First-principles data

sodium magnesium chromium fluoride Na2MgCrF7 in Imma, no. 74, (0 1 1)-oriented surface / r2SCAN+U / surface energy: 0.6 J/m2
Li3Ni4Ga2 intermetallic in P-3m1, no. 164 / r²SCAN / density: 6.39 g/cm³ / energy above competing phases: 27 meV/atom / cohesive energy: 3.47 eV/atom / states at Fermi level: 0.34 per eV per atom
vanadium tungsten oxide VWO4 in Pbcn, no. 60, (0 1 0)-oriented surface / r²SCAN / surface energy: 1.3 J/m2
strontium copper germanide Sr2Cu3Ge5 in Ibam, no. 72 / RPBE (remark: −1.04 eV on another face) / adsorption energy of COOH by RPBE: -0.78 eV
aluminum bismuth phosphide Al2BiP in I-42d, no. 122, C(i) center / the study of a defect (r2SCAN+rVV10, against HSE06's band edges) / defect's formation energy in mid-gap, under the growth that favours it: 4.19 eV / interstitial's formation energy in mid-gap, from its element: 3.66 eV
barium bismuth iridium oxide Ba2BiIrO6 in R-3, no. 148 / r2SCAN+rVV10 / shear modulus: 44 GPa / Young's modulus: 119 GPa
BaPbSi2O6 in Cmcm, no. 63 / r2SCAN+rVV10 / shear modulus: 39 GPa / Young's modulus: 99 GPa
Ba4Dy2Cu6NiO15 in Cmmm, no. 65, v(O)⁰ center, O-rich limit / r²SCAN / formation energy: 1.6 eV
SmFe4Co in P-6m2 / r²SCAN / bulk modulus: 125 GPa
scheelite calcium tungstate, start: r²SCAN / G0W0@r2SCAN / least direct gap by G0W0 from r2SCAN: 6.74 eV / excess of the least direct gap over the band gap by G0W0 from r2SCAN: 0.00 eV
barium yttrium oxide Ba6YO7 in R-3, no. 148, v(O)⁰ center, O-rich limit / r2SCAN+rVV10 / formation energy: 6.7 eV
manganese cobalt boride Mn3Co20B6 in Fm-3m, no. 225 / r²SCAN / energy of the cheapest swap of two unlike atoms: 0.04 eV
UTc2Ni intermetallic in I4/mmm, no. 139, spin-paired calculation / r²SCAN / density: 13.58 g/cm³ / cohesive energy: 5.59 eV/atom / states at Fermi level: 1.837 per eV per atom
Y5Ir19P12 in P-62m / r²SCAN / volume: 15 Å³/atom
NaScSnO4 in Pmc21 / r2SCAN+rVV10 / magnetic moment: 0.0 μB/atom
manganese germanide Mn13Ge2 in P-1, no. 2 / PBEsol / computed band gap: 0.0 eV